{"compound": "PdNi2Al", "space_group": "P4/mmm", "system": "at 2.5 GPa", "method": "WC", "density of states within about 0.2 eV of the Fermi level [states/eV per atom]": 0.879, "mean Fermi velocity [10⁵ m/s]": 2.605, "spin polarisation near the Fermi level [%]": -43.85, "largest spin moment on one atom [μB]": 0.301}
{"compound": "4H-Ag", "space_group": "P63/mmc", "system": "-2.4% uniaxial strain along [11-20]", "method": "HSE", "density of states within about 0.2 eV of the Fermi level [states/eV per atom]": 0.239, "mean Fermi velocity [10⁵ m/s]": 14.86, "uniaxial stress, positive in tension [GPa]": -2.412}
{"compound": "WV2TaC4", "space_group": "R3m", "method": "r2SCAN+SOC", "density of states within about 0.2 eV of the Fermi level [states/eV per atom]": 0.400}
{"compound": "Ge1 Pt1 Si1", "space_group": "#189", "method": "HSE", "remark": "doubtful: this method may have relaxed the cell to another structure than the given one", "density of states within about 0.2 eV of the Fermi level [states/eV per atom]": 0.385}
{"compound": "As2 Bi1 In4 N1", "space_group": "#160", "method": "r2SCAN+rVV10", "density of states within about 0.2 eV of the Fermi level [states/eV per atom]": 0.143}
{"compound": "Re1 Rh2", "space_group": "#63", "method": "r²SCAN", "density of states within about 0.2 eV of the Fermi level [states/eV per atom]": 0.602}
{"compound": "V2InN", "space_group": "P63/mmc", "system": "on the lattice of Ti2InN", "method": "OFR2", "density of states within about 0.2 eV of the Fermi level [states/eV per atom]": 0.896}
{"compound": "rock-salt indium(II) telluride", "method": "DFT-LDA", "density of states within about 0.2 eV of the Fermi level [states/eV per atom]": 0.434, "mean Fermi velocity [10⁵ m/s]": 10.68}
{"compound": "La1 Zn1", "space_group": "#221", "system": "on the lattice of LuZn", "method": "BLYP", "density of states within about 0.2 eV of the Fermi level [states/eV per atom]": 0.870, "mean Fermi velocity [10⁵ m/s]": 5.491}
{"compound": "C4 Hf2 Nb1 Si1", "space_group": "#156", "method": "r2SCAN+D3(BJ)", "density of states within about 0.2 eV of the Fermi level [states/eV per atom]": 0.401}
{"compound": "Cu5 Ni1 Pt2", "space_group": "#139", "system": "-1% biaxial strain in the (100) plane", "method": "r2SCAN+SOC", "remark": "doubtful: the average over energy may be far from the value at the Fermi level itself, and can even change the other way", "density of states within about 0.2 eV of the Fermi level [states/eV per atom]": 0.706}
{"compound": "W5Mo4", "space_group": "I4/mmm", "method": "WC", "density of states within about 0.2 eV of the Fermi level [states/eV per atom]": 0.520}
{"compound": "SrZn2Ag3", "space_group": "P6/mmm", "method": "r²SCAN", "density of states within about 0.2 eV of the Fermi level [states/eV per atom]": 0.266, "Drude plasma energy (mean over directions) [eV]": 6.299, "Drude plasma energy (in the basal plane) [eV]": 5.338, "Drude plasma energy (along c) [eV]": 7.878, "resistivity times mean free path, ρλ (mean over directions) [10⁻¹⁶ Ω m²]": 13.09, "resistivity times mean free path, ρλ (in the basal plane) [10⁻¹⁶ Ω m²]": 16.68}
{"compound": "Ge2 Mo1 Sn1", "space_group": "#26", "system": "on the lattice of SnPbGe2", "method": "GGA-PBEsol", "density of states within about 0.2 eV of the Fermi level [states/eV per atom]": 0.746, "spin polarisation near the Fermi level [%]": 7.35, "largest spin moment on one atom [μB]": 0.691}
{"compound": "Al1 Ga2 Ge2 Ir1 Sc3", "space_group": "#38", "method": "MS-PBEl", "density of states within about 0.2 eV of the Fermi level [states/eV per atom]": 0.290}
{"compound": "hexagonal molybdenum monophosphide", "method": "GW (G0W0 from PBEsol)", "density of states within about 0.2 eV of the Fermi level [states/eV per atom]": 0.406, "mean Fermi velocity [10⁵ m/s]": 6.261}